Simulation summary

With rVV10, we obtain for neutral S_Nb in hexagonal NbMoS4 [P-6m2, No. 187] (+3% biaxial strain in the (0001) plane, 24-atom supercell) a DOS near EF (about ±0.4 eV) of 0.218 states/eV per atom.